Compound; Symmetry; Functional; ΔE_f [eV atom⁻¹]
monoclinic Pb2SeS; No. 12; r2SCAN meta-GGA; -0.68